Computed values

- bare GaAs(111)A-(2×2), reaction Sb(CH3)3(g) → Sb(CH3)2* + CH3* (dissociative adsorption; Sb(CH3)2 goes to the Ga atom and CH3 to the As atom) at two bonded surface atoms (bare Ga and bare As), 1.66 nm² supercell: rev-vdW-DF2//r2SCAN+rVV10 (remark: not checked against measurements) adsorption energy before reaction (negative if bound) -0.65 eV, reaction energy (from the separated reactants to the product) -0.05 eV
- α-AlF3(01-12) at its sixfold site, reaction Al* + 3 F* + Hacnac(g) → Al vacancy + AlF2(acnac)(g) + HF(g) (acnac = 4-iminopent-2-en-2-olate) at a top Al atom (originally bonded to 6 F), 1.92 nm² cell: HSE06-D3(BJ)//r2SCAN+rVV10 (remark: r2SCAN+rVV10 missed its lab check on which materials etch) overall reaction energy per atom removed 4.21 eV
- initially bare ZrN(100), after adsorbing 7.2 Br per nm², 0.84 nm² cell: RPBE//r2SCAN+rVV10 work function 5.26 eV, change in work function from the unmodified surface 3.13 eV
- dissociation SiH2Cl2* → SiHCl2* + H* on the mixed Ru/Si-terminated RuSi(110) surface (CsCl structure) precovered with 3.1 PF3 per nm², supercell area of 0.97 nm²: optB88-vdW//rev-vdW-DF2 (remark: the same calculation in rev-vdW-DF2 missed its lab check on clean surfaces' barriers; it may split as it lands) activation barrier from the adsorbed reactant 0.23 eV
- decomposition of SiHCl3* to SiCl3* + H* over silicon-terminated tetragonal MoSi2(112) with preadsorbed fluorine (14.5 atoms/nm²), supercell area of 1.24 nm²: harmonic transition-state theory on rev-vdW-DF2 (remark: this method missed its lab check on clean surfaces' barriers; the surface itself rearranges; the layer has a lower arrangement that the search missed; the layer rearranges into a higher form than its reference, and a lower one may exist; may include a further rebuilding of the surface; may be too fast, as any rise to the separated fragments isn't counted) log10 of the forward rate constant in s⁻¹ (200 °C) -4.9, log10 of the forward rate constant in s⁻¹ (300 °C) -1.9, log10 of the forward rate constant in s⁻¹ (400 °C) 0.2
- non-crystalline In–Ga–Zn oxide with [In]:[Ga]:[Zn] = 10:1:1, In atom (bonded to 5 O; to 6 O without the defect; 2.83 Å from the defect) at an O vacancy holding one H (charge +1; as H on metal; the missing O was bonded to 3 In and 1 Ga; nearest metals Ga at 1.9 Å, In at 2.3 Å, In at 2.5 Å, In at 2.8 Å and In at 3.5 Å): r2SCAN (remark: such values missed their lab check, which had only other elements; a learned potential made the glass) quadrupole coupling C_Q of ¹¹⁵In 262 MHz, field-gradient asymmetry η 0.20
- α-cristobalite SiO2(101) with 4.9 single silanols per nm², loss peak (mostly the antisymmetric Si-O stretch of O bonded to two Si) in the infrared difference spectrum (after less before, reacting groups only, field normal to the surface, 20 cm-1 line width) of the step O-SiMe3* + Sn(NMe2)4 → O-Sn(NMe2)3* + SiMe3(NMe2) (earlier: SiMe3(NMe2) binds at O-H and loses NMe2 as HNMe2), 1.6 nm² cell: r2SCAN+rVV10 (remark: not checked against measurements; the product may have lower forms) infrared intensity lost (per cell, as that of one line of the same height) 300 km/mol
- diamond-cubic germanium (Fd-3m), As_Ge-v_Ge complex, ground-state configuration in each charge state: HSE06 (remark: the spin is unsure) transition level above valence band (0/-1) 0.18 eV, pressure coefficient of the transition level's height above the valence band (0/-1) 3 meV/GPa, pressure coefficient of the transition level's depth below the conduction band (0/-1) 48 meV/GPa
- water-induced Si–Si bond scission in the SiH2(SiH3)-SiH3 cluster model of silicon in aqueous solution, no extra explicit H2O, [etchant] = 1 M, direct route, no adduct: ωB97M-V/SMD//B3LYP-D4 (remark: this method missed its lab check) Gibbs energy of the reactant complex relative to the separated reactants (25 °C) 11.3 kJ/mol, Gibbs energy of the transition state relative to the separated reactants (Si-O forms, Si-Si breaks and H transfer, 25 °C) 176.2 kJ/mol, Gibbs energy of the product complex relative to the separated reactants (25 °C) -48.4 kJ/mol
- reaction [Cd(C2H7O7P2)(H2O)4]⁺(aq) ⇌ [Cd(C2H6O7P2)(H2O)4](aq) + H⁺(aq), ligand, in any protonation state: 1-hydroxyethane-1,1-diphosphonate: ωB97M-V/SMD//B3LYP-D4 with no outer waters and a literature proton hydration energy (remark: this method missed its lab check; the method's mean absolute error on like measurements is 4.1 log units) pKa at 25 °C -5.0, standard Gibbs energy of reaction at 25 °C -28.3 kJ/mol
- gas-phase reaction ZrF(OMe)3 → ZrF(OMe)2 + OMe: a collision-limit estimate on r2SCAN-D4//PBE0-D3(BJ) (remark: not checked against measurements) log10 of an upper bound on the high-pressure rate constant in s⁻¹ (200 °C) -30.3, log10 of an upper bound on the high-pressure rate constant in s⁻¹ (300 °C) -21.6, log10 of an upper bound on the high-pressure rate constant in s⁻¹ (400 °C) -15.4
- bare θ-TaN(0001), ending in Ta, surface Ta atom (bonded to H and 3 N, and to O of the adsorbate; level with the adsorbate-free surface's top heavy atom) beside reacted acetic acid (split into C2H3O (on Ta), O (on Ta) and H (on Ta)), at a coverage of 1.12/nm²: r2SCAN+rVV10 (remark: the surface is metastable, as it has a lower form; other products may be lower) bond length Ta-H 2.09 Å, shortest bond length Ta-N 2.23 Å, longest bond length Ta-N 2.26 Å, bond length Ta-O (to the adsorbate) 2.05 Å